With MS2, we obtain for ordered Sn0.5Ge0.5 in F-43m (at 6 GPa) an enthalpy relative to the Pmma phase of -31.81 meV per atom.